According to strained cells' levels (r²SCAN, without spin-orbit coupling), orthorhombic BaMg2O3 (Immm) has an electron DP constant of 2.1 eV. According to strained cells' levels (r²SCAN, without spin-orbit coupling), orthorhombic Y2Te3 (yttrium(III) telluride) (Fddd) has an electron DP constant of 3.5 eV. According to strained cells' levels (r²SCAN, without spin-orbit coupling), monoclinic Pb3(AsO4)2 (lead(II) arsenate) (P2_1/c) has an electron DP constant of 1.9 eV. According to strained cells' levels (r²SCAN, without spin-orbit coupling), ZnIn2Te4 (I-4) has an electron DP constant of 4.0 eV. According to strained cells' levels (r²SCAN, without spin-orbit coupling), tetragonal ordered Mg0.5Cd0.5SnP2 (I-4) (temperature: 600, bands: hse06, carriers: electrons, doping: 19) has an electron DP constant of 5.2 eV. According to strained cells' levels (r²SCAN, without spin-orbit coupling), Bi2Se2S (R-3m) has an electron DP constant of 4.5 eV. According to strained cells' levels (r²SCAN, without spin-orbit coupling), orthorhombic ZnAs (zinc monoarsenide) (Pbca) has an electron DP constant of 2.6 eV. According to strained cells' levels (r²SCAN, without spin-orbit coupling), monoclinic BiSc3S6 (P2_1/m) has an electron DP constant of 1.3 eV. According to strained cells' levels (r²SCAN, without spin-orbit coupling), monoclinic Zn3TeS2 (Cc) has an electron DP constant of 6.3 eV. According to strained cells' levels (r²SCAN, without spin-orbit coupling), Ag3TaS4 (P-43m) has an electron DP constant of 2.8 eV. At the strained cells' levels (r²SCAN, without spin-orbit coupling) level, trigonal InSiTe3 (P-31m) shows an electron DP constant of 1.4 eV. According to strained cells' levels (r²SCAN, without spin-orbit coupling), orthorhombic RbCuHfSe3 (Cmcm) (temperature: 600, bands: hse06, carriers: electrons, doping: 19) has an electron DP constant of 1.1 eV. According to strained cells' levels (r²SCAN, without spin-orbit coupling), rhombohedral PbBi2Se4 (R-3m) has an electron DP constant of 3.8 eV. At the strained cells' levels (r²SCAN, without spin-orbit coupling) level, rhombohedral ordered Hg0.2Cd0.8Te (R3m) shows an electron DP constant of 5.2 eV. According to strained cells' levels (r²SCAN, without spin-orbit coupling), tetragonal ordered CdTe0.25S0.75 (I-42m) (temperature: 300, bands: hse06, carriers: electrons, doping: 19) has an electron DP constant of 3.9 eV. According to strained cells' levels (r²SCAN, without spin-orbit coupling), monoclinic Na2MgSiO4 (Pc) has an electron DP constant of 3.1 eV. According to strained cells' levels (r²SCAN, without spin-orbit coupling), orthorhombic Ba2BiInS5 (Cmc2_1) has an electron DP constant of 3.9 eV. According to strained cells' levels (r²SCAN, without spin-orbit coupling), Sr5P8 (C2/m) has an electron DP constant of 2.6 eV. According to strained cells' levels (r²SCAN, without spin-orbit coupling), La2MgPtO6 (P21/c) has an electron DP constant of 4.3 eV. According to strained cells' levels (r²SCAN, without spin-orbit coupling), AgGaSnSe4 (I-4) has an electron DP constant of 3.1 eV. According to strained cells' levels (r²SCAN, without spin-orbit coupling), I-copper tungsten selenide has an electron DP constant of 1.4 eV. According to strained cells' levels (r²SCAN, without spin-orbit coupling), tetragonal ordered AgGa0.5Al0.5S2 (I-4) has an electron DP constant of 5.5 eV. At the strained cells' levels (r²SCAN, without spin-orbit coupling) level, tetragonal Ag2GaBSe4 (I-4) shows an electron DP constant of 6.5 eV. At the strained cells' levels (r²SCAN, without spin-orbit coupling) level, orthorhombic SrB2O4 (strontium metaborate) (Pbcn) shows an electron DP constant of 2.3 eV. At the strained cells' levels (r²SCAN, without spin-orbit coupling) level, Mg2Sn2As3P (C2) (temperature: 900, bands: hse06, carriers: electrons, doping: 19) shows an electron DP constant of 4.3 eV. At the strained cells' levels (r²SCAN, without spin-orbit coupling) level, orthorhombic Cd2ZnSe3 (Imm2) shows an electron DP constant of 4.7 eV. At the strained cells' levels (r²SCAN, without spin-orbit coupling) level, Rb2Zn5As4 (Cmcm) shows an electron DP constant of 3.7 eV. At the strained cells' levels (r²SCAN, without spin-orbit coupling) level, Ag2In2Te3S (C2) (temperature: 600, bands: hse06, carriers: electrons, doping: 19) shows an electron DP constant of 5.0 eV. According to strained cells' levels (r²SCAN, without spin-orbit coupling), AlSiS (R-3m) (temperature: 900, bands: hse06, carriers: electrons, doping: 19) has an electron DP constant of 3.8 eV. At the strained cells' levels (r²SCAN, without spin-orbit coupling) level, orthorhombic Sr2La2O5 (Cmce) shows an electron DP constant of 1.9 eV. At the strained cells' levels (r²SCAN, without spin-orbit coupling) level, rhombohedral CdGaPS (R3m) shows an electron DP constant of 7.1 eV. At the strained cells' levels (r²SCAN, without spin-orbit coupling) level, Ba2GeP2 (P21/c) shows an electron DP constant of 2.5 eV.